Computed values

Crystal & Symmetry & System & Functional & Result \\
\hline
Tm$_2$O$_2$(O$_2$) & #12 & temperature: 300 & Boltzmann equation in the hybrid HSE06 & orientation-averaged phonon thermal conductivity at 300 K calculated with the HSE06 hybrid functional 18.5 W/m-K; lowest directional lattice thermal conductivity at 300 K from the Boltzmann transport equation with HSE06 16.25 W/m-K; highest-to-lowest directional ratio of lattice thermal conductivity κ$_l$ at 300 K obtained by solving the BTE with HSE06 1.21; HSE06 mean relative line width of the phonon modes at 300 K from the Peierls-Boltzmann equation 1.27 %; off-diagonal fraction κ$_{OD}$/κ$_L$ at 300 K from phonon Boltzmann transport at the HSE06 level 0.93 % \\
hexagonal perovskite Ba$_3$CaRu$_2$O$_9$ & - & - & HSE06 & calculated smallest direct gap 2.74 eV \\